{"compound": "ordered MoS₁.₅Te₀.₅", "space_group": "No. 12", "system": "freestanding sheet, 3-layer slab", "method": "HSE06+D3", "avg. NN distance rNN [Å]": 2.431, "vertical height h between the lowest and highest atoms [Å]": 16.68, "mean interlayer d-spacing [Å]": 6.604}
{"compound": "MnAu₂Zn(1 1 0) surface", "space_group": "No. 225", "system": "6.6-Å-thick slab", "method": "r2SCAN+rVV10", "surface energy γ [J m⁻²]": 1.29}
{"compound": "Mg₁₅Sc", "space_group": "No. 187", "system": "neutral H in an interstitial position (Hᵢ), 48-atom supercell, Sc-rich conditions", "method": "HSE06 hybrid DFT", "remark": "doubtful: it includes the strain energy of another functional's geometry", "E_f [eV]": -0.24}
{"compound": "V₄MoIr₅(1 1 0) surface", "space_group": "No. 123", "system": "3.9-Å-thick slab", "method": "HSE06 hybrid DFT", "remark": "doubtful: it includes the strain energy of another functional's geometry", "surface energy γ [J m⁻²]": 3.13}
{"compound": "Ti₄In₃", "space_group": "No. 176", "method": "PET-OMat-S (machine-learned potential)", "cell volume per atom [Å³/atom]": 19.4}
{"compound": "pyrochlore In₂Ge₂O₇", "system": "Mn replacing Ge (MnGe), 1/8 substitution", "method": "r2SCAN meta-GGA", "substitutional energy [eV]": -0.64}
{"compound": "La₂YSbP", "space_group": "No. 26", "method": "revTPSS", "density of states N(E) averaged over approximately EF ± 0.4 eV [states/eV per atom]": 0.817}
{"compound": "ordered Sr₀.₇₅Ca₀.₂₅S(1 1 0) surface", "space_group": "No. 123", "system": "14.7-Å-thick slab", "method": "HISS", "remark": "doubtful: it includes the strain energy of another functional's geometry", "surface energy γ [J m⁻²]": 0.42}
{"compound": "InGaAl2N4", "space_group": "Pm", "system": "neutral Al vacancy (site 3 of 4), 32-atom cell, from the pure elements", "method": "r2SCAN meta-GGA", "remark": "doubtful: the cell, or its vacuum, may be too small for this result", "E_f [eV]": 8.96}
{"compound": "Au5BiS4", "space_group": "P-1", "system": "P substituting for S (2-fold site), 1 in 12", "method": "DFT (PBEsol)", "density of states N(E) averaged over approximately EF ± 0.4 eV [states/eV per atom]": 0.232}
{"compound": "CuAl2-type Ta₂Ni", "space_group": "No. 140", "system": "Ge replacing Ni (GeNi), 1/8 substitution", "method": "r2SCAN meta-GGA", "unit-cell edge length a [Å]": 6.206, "lattice constant c [Å]": 4.865, "average nearest-neighbor distance at the 10-coordinate dopant site [Å]": 2.639, "change in average atomic volume [%]": 1.012}
{"compound": "Sr₄YSe₅", "space_group": "No. 87", "system": "neutral vacant Se site (VSe) (next to 4 Sr and 2 Y), vs. pure elements, 30 atoms/cell", "method": "HSE06 hybrid DFT", "remark": "doubtful: it includes the strain energy of another functional's geometry", "E_f [eV]": 4.81}
{"compound": "TiRh2Sn", "space_group": "I4/mmm", "method": "DFT (PBEsol)", "cell volume per atom [Å³/atom]": 15.3}
{"compound": "NiAl3", "space_group": "Pmmm", "system": "neutral Al vacancy (next to 10 Al and 2 Ni), 32-atom cell", "method": "r2SCAN meta-GGA", "density of states N(E) averaged over approximately EF ± 0.4 eV [states/eV per atom]": 0.372}
{"compound": "Ca₂Ru₂O₇", "space_group": "No. 74", "method": "PBEsol+DMFT", "maximum long-time d-shell magnetic moment in the paramagnetic phase [Bohr magnetons]": 2.298, "max. instantaneous d moment [Bohr magnetons]": 2.634}
{"compound": "ordered IrIn₀.₂Al₀.₈", "space_group": "No. 123", "system": "Cd replacing In (CdIn), 1/4 substitution", "method": "DFT (PBEsol)", "density of states N(E) averaged over approximately EF ± 0.4 eV [states/eV per atom]": 0.229}
{"compound": "Hf2V2SiGe", "space_group": "Cmcm", "method": "r2SCAN meta-GGA", "formation energy per atom [eV/atom]": -0.73}
{"compound": "RbHgSbSe₃(0 0 1) surface", "space_group": "No. 14", "system": "12.6-Å-thick slab", "method": "HSE06 hybrid DFT", "electron affinity (EA) [eV]": 2.67}
{"compound": "OsAl₂(0 0 1) surface", "space_group": "No. 139", "system": "12.4-Å-thick slab", "method": "r2SCAN meta-GGA", "computed band gap [eV]": 0.00}
{"compound": "ordered Zr₀.₅Ti₀.₅Au₃", "space_group": "No. 12", "system": "Nb replacing Zr (NbZr), 1/4 substitution", "method": "DFT (PBEsol)", "substitutional energy [eV]": 1.65}
{"compound": "Y₆CoCu₅", "space_group": "No. 12", "system": "Au replacing Cu (AuCu) (site 2 of 3), 1/10 substitution", "method": "BEEF-vdW", "substitutional energy [eV]": -1.04}
{"compound": "Ti₃Cu₂Ga(1 1 0) surface", "space_group": "No. 123", "system": "7.9-Å-thick slab", "method": "vdW-DF3-opt1", "computed band gap [eV]": 0.00}
{"compound": "AcZnPO", "space_group": "P4/nmm", "system": "S substituting for P, 1 in 8", "method": "SevenNet-0 (machine-learned potential)", "substitutional energy [eV]": -0.70}
{"compound": "TaNb7O12", "space_group": "R3", "method": "r2SCAN meta-GGA", "directionally averaged hole effective mass (harmonic mean) [m0]": 1.124, "ΔE_mix vs. R3̄ Nb₂O₃ and R3̄ Ta₂O₃ [meV per atom]": -21.89}
{"compound": "Y₂Sc₃(1 1 0) surface", "space_group": "No. 139", "system": "4.8-Å-thick slab", "method": "PET-OMAD-S (machine-learned potential)", "surface energy γ [J m⁻²]": 0.87}
{"compound": "HfZrTiPdNi₃As₄", "space_group": "No. 1", "system": "neutral vacant Ni site (VNi) (4-fold site), vs. pure elements, 33 atoms/cell", "method": "r2SCAN meta-GGA", "E_f [eV]": 1.01}
{"compound": "Sr3OsO6", "space_group": "P-1", "system": "neutral Sr vacancy (5-fold site), 30-atom cell", "method": "OFR2", "remark": "doubtful: the cell, or its vacuum, may be too small for this result", "density of states N(E) averaged over approximately EF ± 0.4 eV [states/eV per atom]": 0.427}
{"compound": "Mn₂FeAl₃", "space_group": "No. 123", "method": "HSE06 hybrid DFT", "density of states N(E) averaged over approximately EF ± 0.2 eV [states/eV per atom]": 0.288, "spin polarisation in the vicinity of the Fermi level [%]": -28.22, "maximum spin magnetic moment on a single atom [Bohr magnetons]": 3.499}
{"compound": "Sc₄CoCu₃(1 1 0) surface", "space_group": "No. 123", "system": "11.2-Å-thick slab", "method": "HSE06 hybrid DFT", "remark": "doubtful", "WF [eV]": 3.56}
{"compound": "BaAuSbTe₃(0 1 0) surface", "space_group": "No. 11", "system": "8.9-Å-thick slab", "method": "HSE06 hybrid DFT", "computed Eg^dir [eV]": 1.309}
{"compound": "La₃Ti₂N₆(1 0 1) surface", "space_group": "No. 139", "system": "11.6-Å-thick slab", "method": "HISS", "computed band gap [eV]": 0.00}
{"compound": "ordered In₀.₂Al₀.₈As₀.₄Sb₀.₆", "space_group": "No. 8", "system": "neutral In on the As site (InAs) (site 2 of 2), 30-atom simulation cell", "method": "HLE17", "computed largest energy gap near the Fermi level [eV]": 0.741, "computed energy gap between occupied and unoccupied states [eV]": 0.000}